Computed values

| Formula | Space group | Case | Method | Remark | Result |
|---|---|---|---|---|---|
| ZnSe | - | carbon at an interstitial site | HSE06 | a lower state may be missing; this method missed its lab check on levels | zero-phonon line energy E_ZPL for capture of an electron by the defect with charge +1 1.44 eV; relaxation energy for electron capture in charge state +1 0.51 eV; mean phonon energy ħω for electron capture at q = +1 40 meV; Huang–Rhys factor S (lower bound, electron capture, q = +1) 12.7; classical barrier for nonradiative electron capture in the +1 charge state 0.42 eV; emission peak energy for radiative electron capture in charge state +1 0.93 eV |
| monoclinic ZrO2 | P21/c | iridium substituting for zirconium | r2SCAN with HSE06 band edges | - | E_ZPL (hole capture, initial charge -1) 2.65 eV; relaxation energy for hole capture in charge state -1 0.78 eV; avg. phonon energy (h⁺ capture at q = -1) 64 meV; lower limit on the Huang–Rhys factor for hole capture by a center of charge -1 12.2; crossing-point barrier for nonradiative multiphonon hole capture by the center in charge state -1 1.11 eV; emission linewidth at 300 K for hole capture by the -1 charge state 0.57 eV |
| rutile SnO2 | P42/mnm | Mo on Sn's site | DD-RSH-CAM | - | zero-phonon line energy E_ZPL for capture of an electron by the defect with charge +2 2.33 eV; relaxation energy for electron capture in charge state +2 0.90 eV; mean phonon energy ħω for electron capture at q = +2 84 meV; Huang–Rhys factor S (lower bound, electron capture, q = +2) 10.8; classical barrier for nonradiative electron capture in the +2 charge state 0.57 eV; emission peak energy for radiative electron capture in charge state +2 1.43 eV |
| wurtzite CdS | - | antimony substituting for cadmium | HSE06 | a charge may not be stable | zero-phonon line energy E_ZPL for capture of an electron by the defect with charge +2 1.78 eV; relaxation energy for electron capture in charge state +2 0.50 eV; mean phonon energy ħω for electron capture at q = +2 37 meV; Huang–Rhys factor S (lower bound, electron capture, q = +2) 13.7; classical barrier for nonradiative electron capture in the +2 charge state 0.81 eV; emission peak energy for radiative electron capture in charge state +2 1.27 eV |
| h-BN | - | manganese substituting for boron | DD-RSH-CAM | this method missed its lab check on levels | E_ZPL (hole capture, initial charge -1) 3.53 eV; relaxation energy for hole capture in charge state -1 0.55 eV; avg. phonon energy (h⁺ capture at q = -1) 122 meV; lower limit on the Huang–Rhys factor for hole capture by a center of charge -1 4.5; crossing-point barrier for nonradiative multiphonon hole capture by the center in charge state -1 4.08 eV; photoluminescence peak energy for radiative recombination of a valence-band hole with the defect in charge state -1 2.99 eV |
| alpha-Ga2O3 | - | lanthanum substituting for gallium | HSE06 | - | zero-phonon line energy E_ZPL for capture of an electron by the defect with charge +1 3.98 eV; relaxation energy for electron capture in charge state +1 1.42 eV; mean phonon energy ħω for electron capture at q = +1 69 meV; Huang–Rhys factor S (lower bound, electron capture, q = +1) 20.8; classical barrier for nonradiative electron capture in the +1 charge state 1.15 eV; emission peak energy for radiative electron capture in charge state +1 2.55 eV |
| sapphire (Al2O3) | - | platinum substituting for aluminum | HSE06 | - | zero-phonon line energy E_ZPL for capture of an electron by the defect with charge +1 4.06 eV; relaxation energy for electron capture in charge state +1 1.63 eV; mean phonon energy ħω for electron capture at q = +1 83 meV; Huang–Rhys factor S (lower bound, electron capture, q = +1) 19.6; classical barrier for nonradiative electron capture in the +1 charge state 0.91 eV; emission peak energy for radiative electron capture in charge state +1 2.43 eV |
| B4C | Cm | cobalt at an interstitial site | DD-RSH-CAM | a lower state may be missing; this method missed its lab check on levels | E_ZPL (hole capture, initial charge 0) 2.47 eV; relaxation energy for hole capture in charge state 0 0.46 eV; avg. phonon energy (h⁺ capture at q = 0) 76 meV; lower limit on the Huang–Rhys factor for hole capture by a center of charge 0 6.0; crossing-point barrier for nonradiative multiphonon hole capture by the center in charge state 0 2.21 eV; photoluminescence peak energy for radiative recombination of a valence-band hole with the defect in charge state 0 2.02 eV |